Computed values

- transition state for diffusion of O into the Si/Ti-terminated C54-TiSi2(131) surface, axes a < b < c, the most weakly bound atom of an adsorbed layer of 9.5 O atoms/nm² (7 per cell), with the others left on the surface, between its most stable site up to 2.15 Å deep and that 2.15 to 4.3 Å deep: rev-vdW-DF2 frozen-host vibration frequency of the oxygen atom for the softer of its two modes transverse to the path 370 cm-1, O local vibrational mode (LVM) frequency, higher of two normal to the migration path, host frozen 685 cm-1